DFT results

Crystal & Case & Theory & Remark & Result \\
\hline
zincblende indium(III) phosphide & vacancy–Ti complex (v(In)–Ti(In)), minimum-energy geometry along the jump path & PBEsol & the same calculation in r2SCAN missed its lab check & lowest principal value of the elastic dipole (positive if it expands the crystal) (charge -2, Fermi level at the valence band top) -13.8 eV; middle principal value of the elastic dipole (positive if it expands the crystal) (charge -2, Fermi level at the valence band top) -13.0 eV; highest principal value of the elastic dipole (positive if it expands the crystal) (charge -2, Fermi level at the valence band top) -12.8 eV \\
amorphous InGaZnO4 of low density (5.24 g/cm³) & O atom (bonded to 3 In and 1 Zn; 3.63 Å from the defect) at interstitial H (charge +1; as a hydroxyl; nearest metals Zn at 2.6 Å, Zn at 2.6 Å, In at 2.8 Å, In at 2.9 Å and Ga at 3.2 Å) & r2SCAN & not checked against measurements; a learned potential made the glass; without the cell's charged background, about 0.2 eV higher per unit of positive charge; with the core hole its sign may differ & initial-state O 1s binding-energy shift (relative to its element's mean in the defect-free film) -0.17 eV; initial-state O 1s binding-energy shift (relative to the same atom without the defect) 0.02 eV \\